{"compound": "lanthanum lead sulfide (La2PbS4)", "space_group": "#122", "system": "ε = +3% along [110], all other strain components zero", "method": "PBE", "strain energy [meV/atom]": 4.710, "uniaxial stress σ (positive in tension) [GPa]": 1.898}